First-principles data

Crystal & Space group & Method & Result \\
\hline
Cs₂GeF₂BrCl₃ & Fmm2 & HSE & average distance from Br to the nearest atom 2.489 Å \\
Ba₂H₂Br₃Cl & Pm & r²SCAN & average distance from Br to the nearest atom 3.138 Å; average distance from Cl to the nearest atom 2.844 Å \\
Cs₂IBr₃ & Cm & HSE & average distance from Br to the nearest atom 2.982 Å; average distance from I to the nearest atom 2.613 Å \\
Ba2H2BrCl3 & Pm & r²SCAN & average distance from Br to the nearest atom 3.210 Å; average distance from Cl to the nearest atom 2.922 Å \\
RuAgCsBr₃Cl₃ & P1 & GGA-PBEsol & average distance from Br to the nearest atom 2.468 Å \\
Rb2WClI3Br2 & Cm & r²SCAN & average distance from Br to the nearest atom 2.531 Å; average distance from I to the nearest atom 2.766 Å \\